We ran DFT (r2SCAN) on rhombohedral SnIn$_4$CuS$_8$ (No. 160) and found that its Cu–S nearest-neighbor distance is 2.34 Å, its In–S nearest-neighbor distance is 2.48 Å and its Sn–S nearest-neighbor distance is 2.65 Å.